Simulation summary

Within HSE06//r2SCAN+rVV10, the reaction HCl(g) → Cl(surface) + 1/2 H2(g) on Cl adsorbed on clean In0.5Ga0.5As(110), coverage 11.0 nm⁻² (periodic surface cell, 1.46 nm² in area) (remark: r2SCAN+rVV10 missed its lab check on metals; a rebuilt layer, which a real surface needn't reach; the alloy is an ordered stand-in) is found to have an integral reaction energy at this coverage, averaged from zero coverage of -0.49 eV.
Within rev-vdW-DF2//r2SCAN+rVV10, the reaction O(surface) + Cl2(g) → 2 Cl(surface) + 1/2 O2(g) on initially bare TiO2-terminated tetragonal SrTiO3(001) surface with 2 Cl in place of each of 5.0 O per nm² (periodic surface cell, 1.21 nm² in area) (remark: not checked against measurements; a rebuilt layer, which a real surface needn't reach) is found to have an integral reaction energy at this coverage, averaged from zero coverage of -0.68 eV.
Within r2SCAN+rVV10, the reaction HF(g) → F(surface) + 1/2 H2(g) on F adsorbed on clean HfN(100), coverage 2.5 nm⁻² (periodic surface cell, 0.81 nm² in area) (remark: not checked against measurements) is found to have an integral reaction energy at this coverage, averaged from zero coverage of -2.71 eV.
Within r2SCAN+rVV10, the reaction I(g) → I(surface) on initially clean W(110) after adsorption of 7.1 I atoms per nm² (periodic surface cell, 0.85 nm² in area) (remark: this method missed its lab check) is found to have an integral reaction energy at this coverage, averaged from zero coverage of -3.35 eV.
Within r2SCAN+rVV10, the reaction NH2(surface) + HBr(g) → Br(surface) + NH3(g) on GaN(10-10) with NH2 singly capping each uppermost Ga and H singly capping each uppermost N, 1.0 NH2 per nm² of which are substituted by Br (periodic surface cell, 0.99 nm² in area) (remark: not checked against measurements) is found to have an integral reaction energy at this coverage, averaged from zero coverage of -1.22 eV.
Within rev-vdW-DF2//r2SCAN+rVV10, the reaction 1/2 Br2(g) → Br(surface) on initially clean Ru(10-10) after adsorption of 17.4 Br atoms per nm² (periodic surface cell, 0.92 nm² in area) (remark: r2SCAN+rVV10 missed its lab check; a lower structure may exist; a rebuilt layer, which a real surface needn't reach; its electronic state is in doubt; r2SCAN+rVV10's magnetism here may be an artefact) is found to have an integral reaction energy at this coverage, averaged from zero coverage of -1.16 eV and a mean ΔE_rxn from 13.1 nm⁻² up to this coverage of -0.24 eV.
Within HSE06//r2SCAN+rVV10, the reaction F(g) → F(surface) on Si(111):F with one F on every top-layer Si atom, plus 5.2 adsorbed F per nm² (periodic surface cell, 1.15 nm² in area) (remark: r2SCAN+rVV10 missed its lab check on metals; a rebuilt layer, which a real surface needn't reach) is found to have an integral reaction energy at this coverage, averaged from zero coverage of -4.52 eV.
The reaction O(surface) + Cl2(g) → 2 Cl(surface) + 1/2 O2(g) on α-Al2O3(1-102) (initially bare) after replacement of 1.6 O/nm² with 2 Cl per O (periodic surface cell, 1.22 nm² in area) was studied in RPBE//r2SCAN+rVV10 (remark: not checked against measurements; a rebuilt layer, which a real surface needn't reach), where its integral reaction energy at this coverage, averaged from zero coverage equals -0.52 eV.
The reaction H2O(g) → O(surface) + H2(g) on initially clean Ag(100) after adsorption of 24.1 O atoms per nm² (periodic surface cell, 1.33 nm² in area) was studied in RPBE//r2SCAN+rVV10 (remark: r2SCAN+rVV10 missed its lab check; a rebuilt layer, which a real surface needn't reach; the slab may be too thin), where its integral reaction energy at this coverage, averaged from zero coverage equals 2.33 eV.
Within r2SCAN+rVV10, the reaction O(surface) + Cl2(g) → 2 Cl(surface) + 1/2 O2(g) on initially clean monoclinic WO3(001) with 3.7 O per nm² each replaced by 2 Cl (periodic surface cell, 1.08 nm² in area) (remark: not checked against measurements) is found to have an integral reaction energy at this coverage, averaged from zero coverage of -0.18 eV.
The reaction H(surface) + 1/2 Br2(g) → Br(surface) + 1/2 H2(g) on diamond(100)-(2×1), with one H on each dimer atom, after replacing 4.0 H per nm² by Br (periodic surface cell, 1.01 nm² in area) was studied in HSE06//r2SCAN+rVV10 (remark: r2SCAN+rVV10 missed its lab check on metals), where its integral reaction energy at this coverage, averaged from zero coverage equals 0.35 eV.
Within rev-vdW-DF2//r2SCAN+rVV10, the reaction S(g) → S(surface) on initially clean Rh(100) after adsorption of 7.0 S atoms per nm² (periodic surface cell, 1.15 nm² in area) (remark: r2SCAN+rVV10 missed its lab check; its electronic state is in doubt; r2SCAN+rVV10's magnetism here may be an artefact) is found to have an integral reaction energy at this coverage, averaged from zero coverage of -5.97 eV.